Calculated properties

- Ag2GaAlSe4 [I-4, No. 82], (101) face, top layer Se, then Ga, from the bulk band edges: hybrid DFT (HSE06) electron affinity (EA) 4.4 eV
- Mg3Se2S [Cc, No. 9], (010) face, top layer Mg2SeS, then Mg2SeS, from the bulk band edges: hybrid DFT (HSE06) valence band maximum below the vacuum level 6.9 eV
- MnInGaF6 [P312], (2-1-14) surface, ending in 2 F (out of MnInGaF4) over F, MnInGaF2 (out of MnInGaF4) and F: r2SCAN+U theoretical energy gap at the surface 3.48 eV
- Zr2Si [I4/mcm, No. 140], (100) face, top layer a half-occupied layer of Si, then Zr: DFT (r2SCAN) work function φ 4.0 eV
- CsCuS4 [P212121], P on S's site, site 4a at 0.15 0.36 0.85, in the growth that favours it most: r2SCAN+rVV10 with HSE06 band edges defect formation energy E^f for a mid-gap Fermi level 2.01 eV
- La3NiSi3 [Imm2, No. 44], (011) face, top layer La, then Si and Ni: DFT (r2SCAN) work function φ 2.8 eV
- Mg4CuGa [I422], (110) surface, ending in half a plane of Mg over Mg: DFT (r2SCAN) mean surface energy γ 0.89 J/m^2, average of the principal surface stresses (mean of both faces, tension positive) 0.9 N/m
- Hf [P63/mmc, No. 194], (0001) face, top layer Hf, then Hf: DFT (r2SCAN) work function φ 4.5 eV; vs measured: Hf (cubic, Im-3m): work function = 3.53 eV (high-temperature phase, wire heated in vacuum, thermionic emission)